First-principles data

We ran HSE06-D3(BJ)//r²SCAN+rVV10 with a ωB97M-V cluster correction on the etch step (*O)3Si(OCH3) + HF(g) + HF(g) → (*O)3SiF + CH3OH(g) + HF(g) (HF replacing OCH3, with a second HF as the proton's relay) on (101) α-cristobalite SiO2 bearing 4.9 OCH3 groups per nm² (computational cell spanning 1.63 nm² in the surface plane) (remark: r2SCAN+rVV10 missed its lab check on barriers) and found that its activation energy Ea with respect to the adsorbed reactant state is 0.98 eV, its transition-state energy minus the sum of the isolated reactant energies is 0.09 eV, its reverse activation energy relative to the adsorbed products is 1.38 eV and its max(E_later − E_earlier) over all pairs of states on the reaction pathway, desorption included is 1.04 eV.